First-principles data

r2SCAN+rVV10 gives TlF in Cmcm a relative energy vs. the Pbcm polymorph of 21.60 meV atom⁻¹.